| crystal | space group | case | functional | remark | result |
|---|---|---|---|---|---|
| BaCuScSeS₂ | Cmcm | - | r2SCAN | - | average on-site force constant of Ba 67 N/m; average on-site force constant of Cu 74 N/m; average on-site force constant of Sc 102 N/m; average on-site force constant of Se 130 N/m; average on-site force constant of S 98 N/m |
| beta-BaCu₂S₂ | - | - | r2SCAN | - | rms displacement of Ba along c at 298 K 0.124 Å; root mean square atomic displacement (Ba, ⊥ c, 298 K) 0.100 Å; rms displacement of Cu along c at 298 K 0.133 Å; root mean square atomic displacement (Cu, ⊥ c, 298 K) 0.135 Å; rms displacement of S along c at 298 K 0.096 Å; root mean square atomic displacement (S, ⊥ c, 298 K) 0.096 Å |
| Cs2Li2ThTe4 | C2/m | - | r²SCAN+rVV10 | - | maximum phonon frequency 345 1/cm; average phonon frequency 127 1/cm; Θ_D from the first moment of the phonon DOS 243 K; maximum phonon gap 114 1/cm; zero-point energy 23.6 meV/atom; specific heat c_v at 298 K 0.210 J/(g K) |
| Ba2OS | Cmc21 | - | r²SCAN+rVV10 | has imaginary modes | most negative vibrational frequency of the lattice -9 1/cm; maximum phonon frequency 421 1/cm; zone-center wavenumber ν_LO of the highest longitudinal mode 421 1/cm |
| Tm(SeO₃)F | P2₁/c | - | r2SCAN | - | centroid of the Tm-projected phonon DOS 133 1/cm; centroid of the Se-projected phonon DOS 267 1/cm; centroid of the O-projected phonon DOS 436 1/cm; centroid of the F-projected phonon DOS 308 1/cm |
| BaSrZnF6 | P-31c | - | r2SCAN | has imaginary modes | most negative vibrational frequency of the lattice -36 1/cm; maximum phonon frequency 423 1/cm |
| Mg₂TiRh₅B₂ | P4/mbm | - | r2SCAN | - | electron–phonon mass-enhancement parameter λ 0.17; proportion of the total e-ph coupling strength λ carried by the three lowest-lying branches 7 %; superconducting transition temperature 0.00 K; T_c (anisotropic) 0.00 K; phonon-enhanced Sommerfeld coefficient 5.8 mJ/(K² mol of formula units); D(E_F) including both spins 0.21 per eV per atom |
| Ba2YInSe5 | Cmc21 | at 300 K | r²SCAN+rVV10 | - | phonon thermal conductivity along the a axis 2.9 W/m-K; lattice thermal conductivity along the b axis 0.99 W/m-K; κ_ph ∥ c 1.3 W/m-K |
| Ba₂YGaTe₅ | Cmc2₁ | conduction-band electrons | HSE06 + SOC | - | Seebeck coefficient S at T = 600 K and doping concentration 1e+18 cm⁻³ -469 uV/K; Seebeck coefficient S at T = 600 K and doping concentration 1e+19 cm⁻³ -277 uV/K; Seebeck coefficient S at T = 600 K and doping concentration 1e+20 cm⁻³ -113 uV/K |
| Sm₂O₂(CN₂) | P3̄m1 | free holes | HSE06 | - | Seebeck coefficient S at T = 900 K and doping concentration 1e+18 cm⁻³ 836 uV/K; Seebeck coefficient S at T = 900 K and doping concentration 1e+19 cm⁻³ 638 uV/K; Seebeck coefficient S at T = 900 K and doping concentration 1e+20 cm⁻³ 439 uV/K; Seebeck coefficient S at T = 900 K and doping concentration 1e+21 cm⁻³ 243 uV/K |
| HfMn₂ | P6₃/mmc | - | r2SCAN | - | rms vibrational amplitude of hafnium along a single axis at T = 298 K 0.063 Å; rms vibrational amplitude of manganese along a single axis at T = 298 K 0.067 Å |
| CsHoZnSe₃ | Cmcm | T = 600 K | r²SCAN+rVV10 | - | median MFP of heat-carrying phonons 6.9 nm; κ-weighted median phonon speed 1.5 km/s; median lifetime of the phonons responsible for heat conduction 4.8 ps |
| In₂TeSe₄ | I4/m | T = 600 K | r²SCAN+rVV10 | - | ω at 50% κ_ph accumulation (100 nm grains) 36 1/cm; ω at 90% κ_ph accumulation (100 nm grains) 92 1/cm |
| Fe₅Si | P3̄m1 | - | PBEsol | - | a-axis resistivity at 300 K 24 μΩ-cm; c-axis resistivity at 300 K 18 μΩ-cm |
| RbSc5Te8 | C2/m | - | r²SCAN + SOC | The undoped crystal's own electrons and holes change the coefficient by 10 μV/K or more up to 10¹⁹ per cm³ at 600 K and up to 10¹⁹ at 900 K, and the second set's often at heavier doping and lower temperature too. Those values hang on the gap, and on giving electrons and holes the same relaxation time. r2SCAN usually makes a gap too narrow. HSE06 gives these bands a gap of 0.71 eV | thermoelectric power of the undoped crystal at 300 K with density-of-states scattering 594 uV/K; thermoelectric power of the undoped crystal at 600 K with density-of-states scattering 300 uV/K; thermoelectric power of the undoped crystal at 900 K with density-of-states scattering 207 uV/K |
| SrYCuTe₃ | Cmcm | free holes | r²SCAN + SOC | The undoped crystal's own electrons and holes change the coefficient by 10 μV/K or more up to 10¹⁹ per cm³ at 900 K, and the second set's often at heavier doping and lower temperature too. Those values hang on the gap, and on giving electrons and holes the same relaxation time. r2SCAN usually makes a gap too narrow. HSE06 gives these bands a gap of 0.97 eV | Seebeck coefficient S at T = 600 K and doping concentration 1e+18 cm⁻³ 514 uV/K; Seebeck coefficient S at T = 600 K and doping concentration 1e+19 cm⁻³ 326 uV/K; Seebeck coefficient S at T = 600 K and doping concentration 1e+20 cm⁻³ 164 uV/K; Seebeck coefficient S at T = 600 K and doping concentration 1e+21 cm⁻³ 48 uV/K |